Calculated properties

According to rev-vdW-DF2, tetragonal Nb₂S [P4/nmm] (uniaxial [110] strain of +1%) has a volume of 17.1 Å³ per atom.